Simulation summary

amorphous indium-zinc oxide (5:1 In:Zn), O atom (bonded to 3 In; to 4 In without the defect; 3.02 Å from the defect) at an O vacancy (charge 0; the missing O was bonded to 3 In; nearest metals In at 1.5 Å, In at 1.9 Å, In at 2.7 Å, In at 2.8 Å and Zn at 2.9 Å)
functional: r2SCAN meta-GGA
remark: not checked against measurements; a learned potential made the glass; with the core hole its sign may differ
initial-state O 1s binding-energy shift (relative to its element's mean in the defect-free film): 0.22 eV
initial-state O 1s binding-energy shift (relative to the same atom without the defect): -0.07 eV

wurtzite InN (P63mc), Pd on In's site, with the pure elements as reservoirs
functional: rev-vdW-DF2 with HSE06 band edges
remark: an unsure finite-size correction; a lower state may be missing; not checked against measurements
formation energy with Fermi level in mid gap: 3.00 eV
most stable charge with Fermi level in mid gap: 2 e

outward hopping of O atoms at the RuAl(110) surface with Al/Ru termination, θ_O = 5.3 nm⁻² (4 atoms/cell), least-bound atom, IS: lowest minimum at depth 2.15–4.3 Å, FS: lowest subsurface minimum at depth ≤ 2.15 Å, rest of the adlayer still adsorbed
functional: rev-vdW-DF2
remark: not checked against measurements
overall barrier (without zero-point energy): 1.09 eV
zero-point correction to the barrier: -0.02 eV
rate prefactor (300 °C): 7.5e+12 s⁻¹

zircon-type HfSiO4, diffusion of interstitial tantalum, path: the lowest for long-range travel along one line, charge +2
functional: r2SCAN meta-GGA
remark: not checked against measurements
migration barrier: 0.25 eV